First-principles data

[transition-state theory on optB88-vdW//r2SCAN+rVV10 (no better than guessing on published processes)] pristine TiN(100) compared to amorphous Si3N4 bearing NH2 (4.3 nm⁻²) and NH (4.3 nm⁻²), initial uptake of (2,4-dimethylpentadienyl)(ethylcyclopentadienyl)ruthenium after the inhibitor pyridine (100 Pa; a layer with a one-molecule gap in each cell wherever it stays), at 10 Pa precursor (remark: r2SCAN+rVV10 missed its lab check on sticking probabilities; first steps on ideal surfaces, not a film's selectivity; one patch of a glass that a learned potential made; the slab has a lower form; this approach missed its lab check on selectivity; uptake on Si3N4 may be too low; uptake on TiN(100) may be too low): lg of the uptake rate on TiN(100) relative to that on Si3N4, at 250 °C = -45.0, lg of the uptake rate on TiN(100) relative to that on Si3N4, at 350 °C = -38.8